Computed values

| formula | case | method | remark | result |
|---|---|---|---|---|
| polar Pca2₁ phase of Hf0.5Zr0.5O2 with 6.25 cat.% Sc and compensating vacancies on 1.56% of O sites | in-plane cell vectors of the polar phase's (001) plane scaled by -2% biaxial strain, own orientation of lowest energy, one special quasi-random Hf15Zr15Sc2O63 cell | LDA | not checked against measurements | shortest pseudocubic lattice parameter 4.896 Å; b_pc (a_pc ≤ b_pc ≤ c_pc) 5.083 Å; largest of the three pseudocubic cell lengths 5.212 Å |
| amorphous InGaZnO4 (quenching rate = 270 K/ps) containing one interstitial O2 molecule | for E_F at the CB minimum and a reservoir of O2 gas, at the edge of a void where it settles at charge 0 as triplet O2, one O having zero metal coordination and its partner attached to In at 2.52 Å | HSE06 (relaxed in HSE06) | a learned potential made the glass; not checked against measurements, and a related check on crystals missed; without dispersion; one site in one model | energy of formation for charge state 0 0.91 eV; energy of formation for charge state -1 0.20 eV; energy of formation for charge state -2 -0.01 eV |
| aqueous oxidation of the Ge-Ge bond of GeH(SiH3)2-GeH3 (a cluster model of SiGe) by peracetic acid | concerted oxidation with 3 additional explicit waters, etchant concentration 1 mol L⁻¹ | ωB97M-V/C-PCM//B3LYP-D4 | this method missed its lab check; the change with temperature is unreliable; B3LYP-D4 and ωB97M-V disagree, so the saddle may be misplaced; probably too high, as this functional overestimates saddles with a long O-O bond; ωB97M-V's barriers for Ge and SiGe are far above those from measured etch rates | log10 k (Eyring, per bond, k in s⁻¹, 80 °C, 1 M etchant) -13.2 |
| isolated neutral H–Lu diatomic system | different orbitals for different spins, lowest state found | scalar-relativistic CCSD(T) | unlike r2SCAN's | difference between the numbers of majority- and minority-spin electrons at 0.45 Å 0.00; difference between the numbers of majority- and minority-spin electrons at 0.5 Å 0.00 |
| single Co adatom on clean InP(110) | with any surface reaction taken into account | rev-vdW-DF2 | the same calculation in r2SCAN+rVV10 missed its lab check; an atom lies within the surface; it reacts with the surface, and a lower structure may well be missing | −E_ads, relative to the free atom (positive for stable adsorption) 3.30 eV |
| reaction Ti(C6H6)2(gas) + 2 SiH2Cl2(gas) ⟶ TiSi2(solid) + 2 C6H6(gas) + 4 HCl(gas) | - | ωB97M(2) with measured sublimation enthalpies and rev-vdW-DF2's formation energy of the solid | the same calculation in ωB97M-V missed its lab check | Δ_rH(298 K) 1.05 eV |
| an isolated pair of neutral Li and Lu atoms | lowest electronic state found, relative to the separate atoms | scalar-relativistic Hartree-Fock | not checked against measurements | interaction energy at a separation of 0.4 Å 671.0 eV; interaction energy at a separation of 0.45 Å 481.9 eV; interaction energy at a separation of 0.5 Å 352.6 eV; interaction energy at a separation of 0.6 Å 200.2 eV; interaction energy at a separation of 0.7 Å 122.5 eV; interaction energy at a separation of 0.8 Å 79.02 eV |
| low quartz (SiO2) | O self-interstitial, charge 0, C1 symmetry, atom: the defect's O, with 1 O and 1 Si as neighbours | r²SCAN | - | O-O-Si angle 97 deg |
| o-ZrO2 (Pca2₁, polar) | film orientation (001), biaxial strain ε = +1% | r²SCAN | not checked against measurements | mean strain-clamped static permittivity, electronic plus ionic 27.1; static dielectric constant perpendicular to the film plane at constant strain 28.6; orientationally averaged ε_∞ 5.04; ε_aa(0) at fixed strain, a being the long axis 22.4; constant-strain static dielectric constant, b-axis component 30.3; ε_33^S (static, polar axis c) 28.6 |
| amorphous MoO3 with 4.1 OH per nm² (a model of molybdenum's native oxide) | tetrakis(dimethylamido)hafnium adsorbed on a full inhibitor layer of ethanol (bound by EtOH + OH* → C2H5O* + H2O; 3.4 per nm²), less one molecule per cell,, 1.46 nm² cell, gas at 10 Pa | transition-state theory on rev-vdW-DF2//r2SCAN+rVV10 | not checked against measurements; a structure isn't fully relaxed; its electronic state is in doubt; one patch of a glass that a learned potential made; with estimated vibrations | log10 θ_mol,eq (fractional, non-reactive) at 250 °C -0.5 |
| gaseous C4H7O (SMILES [CH]1CCCO1) | - | ωB97M-V//ωB97X-D3(BJ) | not checked against measurements; the ion is at best metastable | adiabatic electron affinity (EA_a) -0.18 eV |
| aqueous cleavage of the Ge-Ge bond of GeH2(GeH3)-GeH3 (a cluster model of germanium) by HF with acetic acid | 3 more waters included explicitly, 1 mol dm⁻³ etchant with its components already associated, proceeds directly with no adduct | ωB97M-V/SMD//B3LYP-D4 | this method missed its lab check; the change with temperature is unreliable; ωB97M-V's barriers for Ge and SiGe are far above those from measured etch rates | Gibbs free energy barrier at 80 °C (largest rise from the reactants or any preceding minimum) 166.0 kJ/mol; log10(k_Eyring/s⁻¹) per bond at 80 °C with 1 mol/L pre-associated etchant -11.7 |